crystal & system & method & remark & result \\
\hline
polar orthorhombic (Pca21) Hf0.5Zr0.5O2 with Gd on 6.25% of the cation sites and compensating vacancies on 1.56% of the O sites & clamped to the polar phase's (111) plane at -2% biaxial strain, in its own lowest orientation, one quasi-random Hf15Zr15Gd2O63 cell & r2SCAN+rVV10 & - & effective CN of O 3.4; mean interatomic distance from O to its bonded neighbors 2.127 angstrom \\
Pbca Hf0.5Zr0.5O2 with 6.25% Ge cation-site substitution and 1.56% uncompensated O-site vacancies & cell and ions relaxed to zero stress, single Hf15Zr15Ge2O63 SQS cell & r2SCAN+rVV10 & - & effective CN of O 3.3; mean interatomic distance from O to its bonded neighbors 2.123 angstrom \\
vacancy-compensated Li-doped wurtzite Zn0.67Mg0.33O (Li on 8.33% of cation sites, vacancies on 4.17% of O sites) & cell and ions relaxed to zero stress, single Zn28Mg16Li4O46 SQS cell & r2SCAN+rVV10 & - & effective CN of O 4.0; mean interatomic distance from O to its bonded neighbors 1.958 angstrom \\
Sc-doped monoclinic Hf0.5Zr0.5O2 (P21/c) with Sc on 12.5% of cation sites and charge-compensating vacancies on 3.12% of O sites & lattice-matched to the polar phase's (001) plane under +2% biaxial strain, own minimum-energy orientation, cation disorder from a single Hf14Zr14Sc4O62 SQS & r2SCAN+rVV10 & - & effective CN of O 3.4; mean interatomic distance from O to its bonded neighbors 2.127 angstrom \\
wurtzite Zn0.67Mg0.33O with Ca on 4.17% of the cation sites & stress-free, one quasi-random Zn30Mg16Ca2O48 cell & r2SCAN+rVV10 & - & effective CN of O 3.9; mean interatomic distance from O to its bonded neighbors 1.974 angstrom \\
HfO2 in the polar orthorhombic Pca2_1 structure with Y replacing 12.5% and Ce replacing 6.25% of the cations, charge-balanced by vacancies on 3.12% of the O sites & cell and ions relaxed to zero stress, single Hf26Y4Ce2O62 SQS cell & r2SCAN+rVV10 & the polar phase is strongly distorted & effective CN of O 3.4; mean interatomic distance from O to its bonded neighbors 2.152 angstrom \\
tetragonal P42/nmc Hf0.5Zr0.5O2 co-doped with La on 6.25% of cation sites and F on 3.12% of anion sites & cell and ions relaxed to zero stress, single Hf15Zr15La2O62F2 SQS cell & r2SCAN+rVV10 & - & effective CN of O 3.3; mean interatomic distance from O to its bonded neighbors 2.154 angstrom; effective CN of F 2.6; mean interatomic distance from F to its bonded neighbors 2.219 angstrom \\
P21/c Hf0.5Zr0.5O2 with 6.25% of the cations replaced by Ce & lattice-matched to the polar phase's (001) plane under -3% biaxial strain, own minimum-energy orientation, cation disorder from a single Hf15Zr15Ce2O64 SQS & r2SCAN+rVV10 & - & effective CN of O 3.3; mean interatomic distance from O to its bonded neighbors 2.114 angstrom \\
Sr- and Ta-codoped o-ZrO2 (Pca2₁), Sr at 3.12% and Ta at 6.25% of the cation sublattice & cell and ions relaxed to zero stress, single Zr29Ta2SrO64 SQS cell & r2SCAN+rVV10 & - & effective CN of O 3.3; mean interatomic distance from O to its bonded neighbors 2.138 angstrom \\
polar orthorhombic (Pca21) Hf0.5Zr0.5O2 with Ti on 18.8% of the cation sites & cell and ions relaxed to zero stress, single Hf13Zr13Ti6O64 SQS cell & r2SCAN+rVV10 & - & effective CN of O 3.2; mean interatomic distance from O to its bonded neighbors 2.100 angstrom \\
ZrO2 in the polar orthorhombic Pca2_1 structure with Al replacing 12.5% and Ti replacing 6.25% of the cations, charge-balanced by vacancies on 3.12% of the O sites & cell and ions relaxed to zero stress, single Zr26Al4Ti2O62 SQS cell & r2SCAN+rVV10 & - & effective CN of O 3.0; mean interatomic distance from O to its bonded neighbors 2.069 angstrom \\
gadolinium-doped Hf0.5Zr0.5O2 in the polar Pca2_1 phase, Gd on 12.5% of cation sites with compensating V_O on 3.12% of O sites & (111) film, equibiaxial strain 0%, one SQS realization, cell contents Hf14Zr14Gd4O62 & r2SCAN+rVV10 & - & effective CN of O 3.3; mean interatomic distance from O to its bonded neighbors 2.147 angstrom \\
layered hexagonal (held flat) Ga0.75Sc0.25N with O on 6.25% of the anion sites and compensating vacancies on 2.08% of the cation sites & stress-free, one quasi-random Ga35Sc12N45O3 cell & r2SCAN+rVV10 & - & effective CN of O 3.2; mean interatomic distance from O to its bonded neighbors 2.008 angstrom \\
polar orthorhombic (Pca21) Hf0.5Zr0.5O2 with Sn on 18.8% of the cation sites & cell and ions relaxed to zero stress, single Hf13Zr13Sn6O64 SQS cell & r2SCAN+rVV10 & - & effective CN of O 3.3; mean interatomic distance from O to its bonded neighbors 2.129 angstrom \\
beryllium-doped Hf0.5Zr0.5O2 in the polar Pca2_1 phase, Be on 3.12% of cation sites with compensating V_O on 1.56% of O sites & (111) film, equibiaxial strain 0%, one SQS realization, cell contents Zr16Hf15BeO63 & r2SCAN+rVV10 & - & effective CN of O 3.2; mean interatomic distance from O to its bonded neighbors 2.106 angstrom \\
calcium-doped Hf0.5Zr0.5O2 in the polar Pca2_1 phase, Ca on 3.12% of cation sites with compensating V_O on 1.56% of O sites & lattice-matched to the polar phase's (001) plane under +1% biaxial strain, own minimum-energy orientation, cation disorder from a single Zr16Hf15CaO63 SQS & r2SCAN+rVV10 & - & effective CN of O 3.4; mean interatomic distance from O to its bonded neighbors 2.140 angstrom \\
monoclinic (P21/c) Hf0.5Zr0.5O2 with Ce on 12.5% of the cation sites & clamped to the polar phase's (001) plane at -2% biaxial strain, in its own lowest orientation, one quasi-random Hf14Zr14Ce4O64 cell & r2SCAN+rVV10 & the monoclinic phase is strongly distorted & effective CN of O 3.3; mean interatomic distance from O to its bonded neighbors 2.135 angstrom \\
antipolar orthorhombic (Pbca) Hf0.5Zr0.5O2 with La on 6.25% of the cation sites and compensating vacancies on 1.56% of the O sites & stress-free, one quasi-random Hf15Zr15La2O63 cell & r2SCAN+rVV10 & - & effective CN of O 3.4; mean interatomic distance from O to its bonded neighbors 2.144 angstrom \\
Lu/Ta co-doped tetragonal ZrO2 (P42/nmc) with 12.5% Lu and 12.5% Ta on the cation sites & cell and ions relaxed to zero stress, single Zr24Lu4Ta4O64 SQS cell & r2SCAN+rVV10 & - & effective CN of O 3.2; mean interatomic distance from O to its bonded neighbors 2.135 angstrom \\
Y/Ta co-doped tetragonal HfO2 (P42/nmc) with 6.25% Y and 6.25% Ta on the cation sites & lattice-matched to the polar phase's (001) plane under 0% biaxial strain, own minimum-energy orientation, cation disorder from a single Hf28Y2Ta2O64 SQS & r2SCAN+rVV10 & the tetragonal cell is distorted, and is tetragonal only on average & effective CN of O 3.2; mean interatomic distance from O to its bonded neighbors 2.121 angstrom \\
In,Ta:HfO2, orthorhombic Pbcn, 12.5% In + 12.5% Ta on cation sites & cell and ions relaxed to zero stress, single Hf24In4Ta4O64 SQS cell & r2SCAN+rVV10 & - & effective CN of O 2.8; mean interatomic distance from O to its bonded neighbors 2.070 angstrom \\
Hf0.5Zr0.5O2 + 6.25 at.% Ga (cation basis), orthorhombic Pbca, antipolar, with 1.56% of O sites empty to balance the dopant charge & lattice-matched to the polar phase's (001) plane under -2% biaxial strain, own minimum-energy orientation, cation disorder from a single Hf15Zr15Ga2O63 SQS & r2SCAN+rVV10 & - & effective CN of O 3.4; mean interatomic distance from O to its bonded neighbors 2.125 angstrom \\
monoclinic (P21/c) HfO2 with Y on 6.25% of the cation sites and Nb on 6.25% of the cation sites & stress-free, one quasi-random Hf28Y2Nb2O64 cell & r2SCAN+rVV10 & - & effective CN of O 3.4; mean interatomic distance from O to its bonded neighbors 2.126 angstrom \\
(Al,Si):ZrO2, tetragonal P42/nmc, 6.25% Al plus 3.12% Si cation-site substitution with compensating vacancies on 1.56% of O sites & cell and ions relaxed to zero stress, single Zr29Al2SiO63 SQS cell & r2SCAN+rVV10 & the tetragonal cell is distorted, and is tetragonal only on average & effective CN of O 3.0; mean interatomic distance from O to its bonded neighbors 2.084 angstrom \\